{"formula": "gas-phase reaction AlMe2Et → AlMeEt + Me", "xc": "PBE0-D3(BJ)", "remark": "not checked against measurements", "bond dissociation enthalpy at 298 K [kJ/mol]": 331.1, "reaction entropy at 298 K and 1 bar [J/(mol K)]": 137}
{"formula": "gas-phase dissociative attachment (e + HfCl₃(OSiH₃) → SiH₃O + HfCl₃⁻)", "xc": "B2GP-PLYP-D3(BJ)//ωB97X-D3(BJ)", "remark": "not checked against measurements", "thermochemical threshold energy at 0 K [eV]": 4.92}
{"formula": "180° wall between polar domains on the (112̄0) plane of wurtzite AlN", "case": "(11-20) armchair IDB, ε_xx = ε_yy = +2% with z ∥ c", "xc": "r2SCAN+rVV10", "remark": "this method missed its lab check", "expansion across the wall [pm]": 4}
{"formula": "a-In-Ga-O (cation ratio In:Ga = 1:5)", "case": "O atom (neighbours Ga at 1.85 Å (which has 4 O), Ga at 1.99 Å (5 O), In at 2.15 Å (6 O); 2.32 Å from the defect) at interstitial H (charge -1; as H on metal; nearest metals Ga at 1.6 Å, Ga at 2.0 Å, Ga at 2.4 Å, In at 3.1 Å and Ga at 3.2 Å)", "xc": "r²SCAN", "remark": "not checked against measurements; a learned potential made the glass; usually not the lowest form at this charge; without the cell's charged background, about 0.2 eV higher per unit of positive charge; with the core hole its sign may differ", "initial-state O 1s binding-energy shift (relative to its element's mean in the defect-free film) [eV]": -1.07, "initial-state O 1s binding-energy shift (relative to the same atom without the defect) [eV]": -0.77}
{"formula": "a-In-Zn-O (cation ratio In:Zn = 2:1)", "case": "In atom (with a share of the trapped electrons; neighbours O at 2.05, 2.18, 2.19 and 2.30 Å; nearest metal In at 2.83 Å; 2.03 Å from the defect) at an O vacancy (charge 0; the missing O was bonded to 3 In; nearest metals In at 1.6 Å, In at 2.0 Å, In at 2.3 Å, In at 3.6 Å and In at 3.6 Å)", "xc": "HSE06 on r2SCAN geometries", "remark": "such values missed their lab check, which had only other elements; a learned potential made the glass; it may ionize in a larger cell", "quadrupole coupling C_Q of ¹¹⁵In [MHz]": -182, "field-gradient asymmetry η": 0.76}
{"formula": "clean (110) surface of RuAl", "case": "C atom (in C11H22HfN3; bonded to 3 H and N; one of 6 alike) of reacted HfCp(NMe2)3 (split into C11H22HfN3 (on Al and Ru) and H (on Ru)), adsorption density 1.00 nm⁻²", "xc": "r2SCAN ΔSCF on r2SCAN+rVV10 geometries", "remark": "not checked against measurements; other products may be lower", "core-level C 1s binding-energy shift (relative to C bonded to 3 H and N in gaseous HfCp(NMe2)3, after adding the adsorbate-free surface's work function) [eV]": -0.78, "initial-state part of the C 1s shift (relative to C bonded to 3 H and N in gaseous HfCp(NMe2)3, after adding the adsorbate-free surface's work function) [eV]": 1.24, "final-state (screening) part of the C 1s shift (relative to C bonded to 3 H and N in gaseous HfCp(NMe2)3, after adding the adsorbate-free surface's work function) [eV]": -2.02}
{"formula": "gaseous Ru(CO)(NH3)", "case": "name: ammine(carbonyl)ruthenium", "xc": "ωB97M-V//ωB97X-D3(BJ)", "change in the anion's energy on relaxing from the neutral's geometry [eV]": -0.04}
{"formula": "amorphous SiO2 with 4.1 OH per nm²", "case": "RuO4 adsorbed on a full inhibitor layer of CF3COOH (bound by CF3COOH + OH* → C2O2F3* + H2O; 3.4 per nm²), 1.45 nm² cell", "xc": "rev-vdW-DF2//r2SCAN+rVV10", "remark": "not checked against measurements; one patch of a glass that a learned potential made; the slab has a lower form", "molecular adsorption energy (negative if bound) [eV]": -0.32}
{"formula": "reaction MoCp2Cl2* + B* → MoCp2Cl* + BCl* on Mo(110)", "xc": "rev-vdW-DF2", "remark": "the barrier may be far too high, as the path may not begin at the reactant's lowest pose", "Mo-Cl distance in the transition state (breaking bond) [Å]": 3.62, "Cl-B distance in the transition state (forming bond) [Å]": 2.37, "magnitude of the transition state's imaginary frequency (rigid slab) [cm-1]": 151, "net Bader charge on the adsorbate in the transition state [e]": -2.04, "zero-point correction to the forward barrier [eV]": 0.01}
{"formula": "gaseous Ta(tBu)F4", "case": "name: (tert-butyl)tetrafluorotantalum", "xc": "binary-encounter-Bethe (BEB) theory on Hartree-Fock orbitals with an ωB97M-V threshold", "remark": "not checked against measurements; Hartree-Fock's electronic state may differ from DFT's", "total electron-impact ionization cross section at 100 eV [Å²]": 16.5, "total electron-impact ionization cross section at 200 eV [Å²]": 14.2, "total electron-impact ionization cross section at 500 eV [Å²]": 8.97, "total electron-impact ionization cross section at 1000 eV [Å²]": 5.60}
{"formula": "face-centered cubic Rh", "case": "lattice vacancy (VRh)", "xc": "r²SCAN", "remark": "the same calculation in PBEsol missed its lab check", "isotropic principal value of the elastic dipole (positive if it expands the crystal) [eV]": -8.6}
{"formula": "lone Ni adatom on free-standing Cairo-pentagonal monolayer PdSe₂", "xc": "r2SCAN+rVV10", "remark": "such values missed their lab check", "transition level above valence band (0/-1) [eV]": 1.24, "transition level below conduction band (0/-1) [eV]": 0.37, "transition level relative to the vacuum level (0/-1) [eV]": -4.37}
{"formula": "Al2Y", "sg": "Fd-3m", "case": "interstitial Cl", "xc": "r²SCAN", "remark": "not checked against measurements", "formation energy relative to that of Cl's most stable site (extreme Al-rich limit, where a native defect costs no energy) [eV]": 2.50, "formation energy relative to that of Cl's most stable site (extreme Y-rich limit, where a native defect costs no energy) [eV]": 1.69, "formation energy relative to that of Cl's most stable site (chemical potentials midway between their two extremes) [eV]": 1.15}
{"formula": "Ge-H bond cleavage in GeH₂(SiH₃)-H (SiGe cluster model) by aqueous OH⁻", "case": "direct mechanism with no adduct intermediate, 3 additional explicit waters, etchant concentration 1 mol/L", "xc": "LC-ωPBE-D3(BJ)/SMD//B3LYP-D4", "remark": "this method missed its lab check; no saddle was found, so a constrained structure stands in for it", "Gibbs energy of the first transition state relative to the separated reactants (Ge-O forms and Ge-H breaks, 25 °C) [kJ/mol]": 127.3}
{"formula": "amorphous In-Ga oxide (In:Ga = 3:1)", "case": "In atom (neighbours O at 2.06, 2.09, 2.09 and 2.10 Å; nearest metal Ga at 3.18 Å; 2.3 Å from the defect) at an O vacancy (charge +1; the missing O was bonded to 4 In; nearest metals In at 2.0 Å, In at 2.3 Å, In at 2.6 Å, In at 3.4 Å and In at 3.9 Å)", "xc": "HSE06 on r2SCAN geometries", "remark": "a learned potential made the glass; it may ionize in a larger cell; this form is never the stable one in HSE06", "net s spin on the atom (in its PAW sphere) [electrons]": 0.021, "net p spin on the atom (in its PAW sphere) [electrons]": 0.014, "net d spin on the atom (in its PAW sphere) [electrons]": 0.006}
{"formula": "AlIr", "sg": "Pm3̄m", "case": "ruthenium-on-aluminum substitution (RuAl)", "xc": "r2SCAN + defect scattering theory", "remark": "not checked against measurements; may not be converged with the cell's size; spin-orbit coupling would change it", "residual resistivity in the dilute limit [μΩ cm per at.%]": 32.1}